AlGaTe5 in P1 by HSE06+D3 => energy of mixing from Al2Te5 and Ga2Te5 in the C2/m structure 0.405 meV/atom